{"compound": "slab model of the orthorhombic Pca21 HfO2 (001) surface (free-standing, 6 cation layers)", "system": "polar axis ∥ c, 1 (O → 2 F)/26 Å² on each face, +/− faces defined by as-cut P", "method": "r2SCAN+rVV10", "remark": "not checked against measurements; the film left that phase as it relaxed, and what it became depends on the search; the k-mesh can miss a band edge", "IE (positive polar face) [eV]": 7.70, "ionization potential of the negatively polarized surface [eV]": 7.84, "EA (positive polar face) [eV]": 3.39, "χ (P⁻ surface) [eV]": 3.52, "calculated band gap E_g (counting any surface states) [eV]": 4.32}
{"compound": "SiBr2/C54-TiSi2(111) (Si-terminated, Si precoverage 17.6 nm⁻²)", "system": "supercell area of 1.36 nm²", "method": "r2SCAN+rVV10//rev-vdW-DF2", "remark": "the same calculation in rev-vdW-DF2 missed its lab check on clean surfaces; the surface itself rearranges; the layer rearranges into a lower form than its reference; the layer has a lower arrangement that the search missed; the search may have missed a lower arrangement of the layer", "adsorption energy ΔE_ads (exothermic negative) [eV]": -3.17}
{"compound": "the reaction Mo(NH2)(CO)3* → Mo(NH2)(CO)2* + CO* on Mo/N-terminated β-Mo2N(001)", "method": "r2SCAN+rVV10//rev-vdW-DF2", "remark": "this method puts whole depositions too far uphill; the surface itself rearranges", "energy change of the surface reaction, each species adsorbed on its own [eV]": -0.81}
{"compound": "bare W(110) surface", "system": "reaction [CH3S]* + HfCl4 → Cl* + [CH3S]HfCl3 at a full inhibitor layer of methanethiol (bound by MeSH → CH3S* + ½ H2; 8.1 per nm²), surface cell area 1.48 nm²", "method": "optB88-vdW//r2SCAN+rVV10", "remark": "not checked against measurements; from a constrained structure, not a true saddle", "saddle-point energy relative to the isolated reactants [eV]": 1.49, "activation energy E_a referenced to the adsorbed state [eV]": 2.05}
{"compound": "organosilicate glass (SiCOH) with CH3/Si = 1/3 (Si30C10O55H30 model)", "system": "one H2O molecule, at the migration bottleneck of one glass model, inside a ring with 10 Si and 10 O members, centred 2.58 Å from the nearest atom before gas insertion, tightest contact 1.86 Å from guest H to host O", "method": "transition-state theory on r2SCAN+rVV10", "remark": "not checked against measurements; the glass is a bond-switching model; uncertain by an order of magnitude or more; a real film may be far more permeable", "log10 of that cell's dilute-gas permeability in mol/(m s Pa) at 200 °C": -15.5, "log10 of that cell's dilute-gas permeability in mol/(m s Pa) at 400 °C": -15.4}
{"compound": "NaAg2", "space_group": "Fd-3m", "system": "r2SCAN structure", "method": "r2SCAN + SOC", "Sharvin conductance per unit area through the (001) plane [×10¹⁵ S/m²]": 0.554, "Sharvin conductance per unit area through the (110) plane [×10¹⁵ S/m²]": 0.545, "Sharvin conductance per unit area through the (111) plane [×10¹⁵ S/m²]": 0.529}
{"compound": "Σ17 [1-10] symmetric tilt boundary with (223) boundary planes in CsCl-type NiAl", "method": "PBEsol", "remark": "not checked against measurements; may depend on the cell's size", "grain-boundary energy, γ_GB [J/m2]": 1.007}
{"compound": "TaN (tantalum(III) nitride)", "space_group": "P-62m, No. 189", "system": "migration of the Cl interstitial, at rest Cl takes a site of N and pushes that atom out, in the fastest direction, nearly isotropic, under 1 bar of Cl2, as if the solution stayed dilute and no compound formed", "method": "r2SCAN + harmonic transition-state theory", "remark": "not checked against measurements; the small cell strains the interstitial, raising its energy; the small cell strains the saddle, raising its energy; one saddle of the network is mostly a move of host atoms, with an assumed prefactor; a lower path may have been missed", "base-10 logarithm of the permeability in atoms per meter per second at 100 °C": -129.3, "base-10 logarithm of the permeability in atoms per meter per second at 400 °C": -63.7, "base-10 logarithm of the permeability in atoms per meter per second at 800 °C": -33.2}
{"compound": "Al,Si-codoped polar orthorhombic (Pca2_1) HfO2 with Al on 6.25% and Si on 3.12% of the cation sites and compensating vacancies on 1.56% of the O sites", "system": "zero external stress, one Hf29Al2SiO63 SQS supercell, one domain, index 1 for the long axis and 3 for the polar axis, pointing along P relative to fluorite", "method": "PBEsol", "remark": "not checked against measurements", "effective piezoelectric coefficient d33,f of a clamped film along c [pm/V]": -4.54}
{"compound": "c-elemental silicon", "system": "substitutional O, neutral, off-site O, vacancy–interstitial-like, defect concentration 1×10²⁰ cm⁻³", "method": "r2SCAN + T-matrix and Boltzmann transport", "remark": "this method missed its lab check", "lattice thermal conductivity at 300 K with defect scattering from the mass difference only [W/m·K]": 153, "lattice thermal conductivity at 300 K with defect scattering from force-constant changes only [W/m·K]": 50.4}
{"compound": "conversion of adsorbed Co(C2H5)Cl and adsorbed hydrogen into adsorbed CoCl and adsorbed C2H6 on Al/Co-terminated CoAl(110)", "method": "optB88-vdW//rev-vdW-DF2", "remark": "the same calculation in rev-vdW-DF2 missed its lab check; the program warned about an electronic state; only an estimate, as no saddle converged", "barrier height from the separately adsorbed reactants [eV]": 0.38}
{"compound": "ZrO2(-111) (monoclinic, hydroxylated, bridging OH at 4.5 nm⁻²)", "system": "O atom (in C9H17N2O3Zr; bonded to 2 O) of the adsorbed product of the step O-Zr(C5H5)(NMe2)2* + O3 → O-Zr(NMe2)2(C5H5O3)* (earlier: ZrCp(NMe2)3 binds at O-H and loses NMe2 as HNMe2), areal coverage of 0.75 per square nanometer", "method": "r2SCAN ΔSCF on r2SCAN+rVV10 geometries", "remark": "its lab check passed, but had no case like this; the product may have lower forms; less sure, as electrons probably drifted into a level that the hole pulls down", "O 1s binding energy (referenced to the vacuum level of the adsorbate-free surface, calibrated to one measured line) [eV]": 539.17, "binding energy offset of the oxygen 1s photoemission peak from the substrate's own peak [eV]": 4.50, "final-state contribution to the O 1s core-level shift relative to the substrate peak [eV]": 1.06}
{"compound": "the gas-phase ion-pair formation e⁻ + FeOCl2 → FeOCl⁺ + Cl⁻ + e⁻", "method": "r2SCAN-D4//ωB97X-D3(BJ)", "remark": "not checked against measurements", "reaction threshold energy from thermochemistry at 0 K [eV]": 9.25}
{"compound": "underdense amorphous InGaZnO4 of density 4.75 g/cm³", "system": "Ga atom (bonded to 4 O; 3.09 Å from the defect) at an O vacancy holding two H (charge +2; as one H on metal and a hydroxyl; the missing O was bonded to 1 In, 1 Ga and 1 Zn; nearest metals Ga at 1.8 Å, In at 2.1 Å, Zn at 2.6 Å, Ga at 3.1 Å and Zn at 3.8 Å)", "method": "HSE06 on r2SCAN geometries", "remark": "such values missed their lab check; a learned potential made the glass", "⁷¹Ga quadrupole coupling constant (C_Q) [MHz]": 12.6}
{"compound": "wz-GaN with Sc on 16.7% of all cation sites, ordered into alternate cation layers along c", "system": "homogeneous ferroelectric switching via the layered hexagonal (h-BN-like) state, Ga40Sc8N48 supercell, zero external stress", "method": "PBEsol", "remark": "the same calculation in r2SCAN+rVV10 missed its lab check; real films switch at far lower fields", "intrinsic coercive field from the maximum slope of the switching path, forward [MV/cm]": 31.8, "backward intrinsic coercive field (maximum-slope estimate from the switching path) [MV/cm]": 31.8}
{"compound": "gaseous Ru(dmae)", "system": "name: (2-dimethylaminoethoxo)ruthenium", "method": "r2SCAN-D4//ωB97X-D3(BJ)", "remark": "not checked against measurements; a ground state's spin is unsure", "IE_v [eV]": 5.67, "adiabatic IE [eV]": 5.61, "adiabatic electron affinity [eV]": 0.61}
{"compound": "SiBr2I2/HfSi(210) adsorption system (Si-terminated surface, crystal axes chosen so that b < c < a)", "method": "detailed balance with unit sticking on optB88-vdW//rev-vdW-DF2", "remark": "the same calculation in rev-vdW-DF2 missed its lab check on binding energies; an adsorbate has partly split; some starts fell apart, so it may be short-lived", "log10 of the desorption rate constant in s⁻¹ at 200 °C": -18.0, "log10 of the desorption rate constant in s⁻¹ at 300 °C": -12.0, "log10 of the desorption rate constant in s⁻¹ at 400 °C": -7.8}
{"compound": "Ge–H bond oxidation in Ge(GeH3)3-H (germanium cluster model) by aqueous H2O2", "system": "etchant conc. 1 M, single-step oxidation, 3 added explicit H₂O", "method": "PBE0-D3(BJ)/SMD//B3LYP-D4", "remark": "this method missed its lab check; the change with temperature is unreliable; B3LYP-D4 and ωB97M-V disagree, so the saddle may be misplaced; ωB97M-V's barriers for Ge and SiGe are far above those from measured etch rates", "log10 of the pseudo-first-order Eyring rate constant per bond in s⁻¹ at 80 °C and 1 mol/L etchant": -5.8}
{"compound": "Ge (germanium)", "space_group": "Fd-3m, No. 227", "system": "compressed along the [111] axis, cell otherwise free to relax", "method": "r²SCAN", "change in volume when compressed to 0.8% strain [%]": -0.6, "change in volume when compressed to 2% strain [%]": -1.4, "change in volume when compressed to 4% strain [%]": -2.6, "change in volume when compressed to 6% strain [%]": -3.9, "change in volume when compressed to 8% strain [%]": -5.0, "change in volume when compressed to 10% strain [%]": -5.9}
{"compound": "BF3 adsorbed on OH-terminated amorphous Al2O3 (7.2 OH nm⁻²)", "system": "adsorbed as the whole molecule, 0.90 per square nanometre", "method": "RPBE-D3//r2SCAN+rVV10", "remark": "not checked against measurements; one small patch, and a learned potential made the glass; the surface is metastable, as it has a lower form; a bond of the surface opens", "adsorbate binding energy E_b (more negative = stronger binding) [eV]": -1.30}
{"compound": "amorphous Si3N4 with 4.3 NH2 and 4.3 NH per nm²", "system": "surface N atom (bonded to H and 2 Si, and to Hf of the adsorbate; donating an H bond to N; 2.1 Å below the adsorbate-free surface's top heavy atom) beside the adsorbed product of the step N-H* + Hf(NMe2)4 → N-Hf(NMe2)3* + HNMe2, coverage 0.86 per nm²", "method": "PBEsol ΔSCF on r2SCAN+rVV10 geometries", "remark": "its lab check passed, but had no case like this; one small patch, and a learned potential made the glass; the surface is metastable, as it has a lower form; the product may have lower forms", "N 1s binding energy (referenced to the vacuum level of the adsorbate-free surface, calibrated to one measured line) [eV]": 402.19, "binding energy offset of the nitrogen 1s photoemission peak from the substrate's own peak [eV]": 1.02}
{"compound": "dissociative ionization of gas-phase ClO3 by electron impact to give ClO2⁺ + O + 2e⁻", "method": "ωB97M-V//ωB97X-D3(BJ)", "remark": "not checked against measurements", "reaction threshold energy from thermochemistry at 0 K [eV]": 12.05}
{"compound": "rhombohedral lanthanum aluminium oxide", "system": "Sn replacing Al", "method": "HSE06 + a hydrogenic model with r2SCAN's band mass", "remark": "r2SCAN misplaces the host's 4f levels; the host's gap may be too narrow; this method missed its lab check", "transition level ε(+/0) measured from the VBM [eV]": 5.41, "donor ionization energy (+/0) [eV]": 0.01}
{"compound": "model Ru native oxide: disordered RuO2 overlayer on Ru(0001), 3.8 OH per nm²", "system": "reaction WF6 → WF5* + F* (with further changes of bonds), surface cell area 1.57 nm²", "method": "r2SCAN+rVV10", "remark": "one patch of a glass that a learned potential made", "d_TS(W–F) of the bond cleaved in the reaction [Å]": 2.83, "lower bound for the imaginary normal-mode frequency of the first-order saddle point [cm^-1]": 51, "ZPE(TS) − ZPE(separated reactants) [eV]": 0.01}